According to HSE06 on r2SCAN geometries, an O atom (bonded to 2 Ga and 1 Zn; 2.20 Å from the defect) at an O vacancy (charge +2; the missing O was bonded to 1 In, 1 Ga and 2 Zn; nearest metals Ga at 1.9 Å, Zn at 2.3 Å, Zn at 2.3 Å, In at 2.8 Å and Zn at 3.4 Å) in amorphous indium gallium zinc oxide with an atomic ratio of In:Ga:Zn = 1:3:2 (remark: such values missed their lab check; a learned potential made the glass) has a quadrupole coupling C_Q of ¹⁷O of 5.42 MHz.

At the HSE06 on r2SCAN+rVV10 geometries level, antipolar orthorhombic (Pbca) Hf0.5Zr0.5O2 with Er on 6.25% of the cation sites and compensating vacancies on 1.56% of the O sites (clamped to the polar phase's (001) plane at -2% biaxial strain, in its own lowest orientation, one quasi-random Hf15Zr15Er2O63 cell) (remark: not checked against measurements; 4f levels left out) shows a highest filled level relative to the polar Pca21 film's (aligned at the anions) of -0.15 eV and a lowest empty level relative to the polar Pca21 film's (aligned at the anions) of 0.01 eV.

At the rev-vdW-DF2 level, gaseous Cr(C9H21OSi)4 (C9H21OSi has SMILES CC(C)(C)[Si](C)([O-])C(C)(C)C) (from the crystal with space group C2/c, 2 formula units per primitive cell, an ordered model of a disordered crystal) shows a dipole moment of 0.33 D and a mean Cr-O bond length of 1.773 Å.

According to hybrid DFT (HSE06), a Co_Al center in w-AlN (charge -2, spin 1, about C1 symmetry, nucleus: N with 3 Al at 1.81 to 1.82 Å and 1 Co at 2.11 Å, 2.11 Å from the atom with the most spin) has an isotropic ¹⁴N hyperfine coupling a of 1.70 MHz, an axial ¹⁴N hyperfine coupling b (A∥ = a + 2b) of 0.62 MHz, a net spin on the atom (in its Voronoi cell) of 0.004 electrons, a net s spin on the atom (in its PAW sphere) of 0.001 electrons and a net p spin on the atom (in its PAW sphere) of 0.001 electrons.

At the r2SCAN+rVV10 level, the band of the bend of H bonded to Si and Sn (the lower in wavenumber of 2 such; one mode per cell) at the reacting site after the step SnH4(g) → SnH3* + H* (at neighbouring atoms of two dimers in one row (bare Si and bare Ge)) on clean Si(001)-2×1 (2.4 nm² cell) (remark: not checked against measurements; the product may have lower forms; less sure, as it couples to atoms that were held) shows an infrared intensity (per cell, field normal to the surface) of 1.8 km/mol.

According to harmonic transition-state theory on r2SCAN+rVV10//rev-vdW-DF2, the reaction Ir(cyclo[CCH2CH2CHCHCH2CH2CH])(MeCp)* → Ir(MeCp)* + cyclo[CCH2CH2CHCHCH2CH2CH]* on Ir(111) precovered with 3.7 N per nm² (surface cell area 1.61 nm²) (remark: the same calculation in rev-vdW-DF2 missed its lab check on clean surfaces' barriers; DFT didn't follow the whole path) has a log10 of the backward rate constant in s⁻¹ (300 °C, per site at unit coverages) of -7.4.

According to a mean-field microkinetic model on rev-vdW-DF2 (worse than guessing on published processes), thermal ALD of ruthenium films on Ru(101̄1) from the amidinate precursor Ru(Me-amd)2(CO)₂ with O₃ as the second reactant (doses: 10 Pa for 2 s then 100 Pa for 10 s, with 5 s purges, Me-amd: N,N'-dimethylacetamidinate) (remark: this model missed its lab check; the precursor already loosens a ligand as it lands; the model has no sink for the precursor's carbon, so any that stays limits growth; saturation is unsure, as dense layers rebuild the surface; no growth of Ru, with solid RuO2 favoured; that may be false, as this functional puts deposition too far uphill) has a net Ru growth per cycle (100 °C) of 0.00 atoms/nm² and a net Ru growth per cycle (200 °C) of 0.00 atoms/nm².

According to DFT (r2SCAN), vacancy-assisted Mn migration in TaN (P6̄m2, no. 187) (occupying the N lattice site, associated with a missing N atom) has a Bader charge of Mn (in the lowest state) of -1.11 e, a magnetic moment of Mn (in the lowest state) of 0 μB, a relaxation volume (in the lowest state) of 10.9 Å³, a shortest Mn-N distance (in the lowest state) of 2.05 Å and a shortest Mn-Ta distance (in the lowest state) of 2.22 Å.

At the PBEsol on HSE06 geometries level, an Irᵢ center in beta-Si₃N₄ (charge +2, spin 1/2, about Ci symmetry, nucleus: N with 3 Si at 1.75 to 1.76 Å and 1 Ir at 2.53 Å, 2.53 Å from the atom with the most spin, mean of 2 alike) shows an isotropic ¹⁴N hyperfine coupling a of 18.3 MHz, an axial ¹⁴N hyperfine coupling b (A∥ = a + 2b) of 6.91 MHz, a quadrupole coupling eQVzz/h of ¹⁴N of -0.94 MHz and a net spin on the atom (in its Voronoi cell) of 0.134 electrons.

According to DFT (r2SCAN), a Zn atom (neighbours O at 1.99, 2.00 and 2.02 Å; H at 1.67 Å; nearest metal Zn at 3.02 Å; 1.67 Å from the defect) at interstitial H (charge -1; as H on metal; nearest metals Zn at 1.7 Å, In at 2.0 Å, Zn at 2.5 Å, In at 3.1 Å and In at 3.3 Å) in amorphous In-Zn mixed oxide with a molar In-to-Zn ratio of 2:1 (remark: not checked against measurements; a learned potential made the glass; usually not the lowest form at this charge; includes a lasting rearrangement of the glass; without the cell's charged background, about 0.2 eV higher per unit of positive charge; with the core hole its sign may differ) has an initial-state Zn 1s binding-energy shift (relative to its element's mean in the defect-free film) of 0.34 eV and an initial-state Zn 1s binding-energy shift (relative to the same atom without the defect) of 0.36 eV.

At the hybrid DFT (HSE06) level, a nearest-neighbor Oᵢ–Hf_Si pair in quartz (SiO₂) (P3₂21, no. 154) (charge-state-specific ground-state geometry) (remark: not checked against measurements) shows a transition level above valence band (0/-1) of 3.53 eV, a pressure coefficient of the transition level's height above the valence band (0/-1) of 14 meV/GPa and a pressure coefficient of the transition level's depth below the conduction band (0/-1) of 91 meV/GPa.

According to RPBE at r2SCAN's lattice, a nearest-neighbor Y_Hf–P_Si pair in hafnon (HfSiO₄) (charge state 0, C_2v symmetry) has a mean distance from P to 4 O neighbours (for the defect's P) of 1.546 Å.

At the HISS level, a nearest-neighbor Fᵢ–Ca_Hf pair in monoclinic HfO₂ (total spin moment of 1 μB in the -2 charge state and 0 μB in the -3 charge state, with a metastable structure in the -3 charge state) (remark: one charge is never the lowest (negative U); the host also self-traps holes; such values missed their lab check) shows a vertical emission energy if radiative (hole capture at charge -3) of 1.22 eV and a vertical photoionization energy (hole release from charge -2) of 4.78 eV.

At the hybrid DFT (HSE06) level, a nearest-neighbor F_O–Ca_Al pair in alpha-Al₂O₃ (R3̄c, no. 167) (charge +2, spin 1, about C1 symmetry, nucleus: Ca with 1 F at 2.10 Å and 5 O at 2.14 to 2.28 Å, part of the defect, 4.06 Å from the atom with the most spin) (remark: the sign means little, as η is near 1) shows a quadrupole coupling eQVzz/h of ⁴³Ca of 1.87 MHz and a field-gradient asymmetry η of 0.90.

At the rev-vdW-DF2 level, the elementary step cyclo[CH₂CH₂CHCHCH₂CHCHCH]* → cyclo[CH₂CHCHCH₂CHCHCHCH]* + H* on the Al/Cu-terminated θ-CuAl₂(101) surface (remark: this method missed its lab check) shows an activation barrier from the adsorbed reactant of 1.14 eV.

At the transition-state theory on rev-vdW-DF2//r2SCAN+rVV10 level, the reaction F* + H* → HF(g) (recombinative desorption) at facing atoms of two dimer rows (Ge-F and Ge-H) on Si(001) 2×1 surface without co-adsorbates (2.36 nm² surface cell) (remark: r2SCAN+rVV10 missed its lab check on barriers; a state with two lone dangling bonds may have a lower, spin-polarized form) shows a log10 of the rate constant of crossing the barrier in s⁻¹ (400 °C) of 3.8, a log10 of the rate constant of crossing the barrier in s⁻¹ (600 °C) of 6.0, a log10 of the rate constant of crossing the barrier in s⁻¹ (800 °C) of 7.5 and a log10 of the rate constant of crossing the barrier in s⁻¹ (1000 °C) of 8.4.